First-principles data

Task: estimate the r²SCAN+rVV10 result for Cs₂Pd₃S₄ (space group Fmmm).
Answer: nearest neighbours (Pd–S) 2.35 Å and nearest neighbours (Cs–S) 3.61 Å

Task: estimate the r²SCAN result for O₇Pd₂Sc₂ (space group Fd3̄m).
Answer: nearest neighbours (Pd–O) 1.98 Å and nearest neighbours (Sc–O) 2.12 Å

Task: estimate the r²SCAN result for B₂NbO₆Rb (space group Pmn2₁).
Answer: nearest neighbours (B–O) 1.35 Å, nearest neighbours (Nb–O) 1.79 Å and nearest neighbours (Rb–O) 2.98 Å

Q: What does r²SCAN give for Cu₂HgS₃SeSi (space group Cm)?
A: The nearest neighbours (Si–S) is 2.15 Å, the nearest neighbours (Cu–S) is 2.29 Å, the nearest neighbours (Si–Se) is 2.29 Å and the nearest neighbours (Hg–S) is 2.56 Å.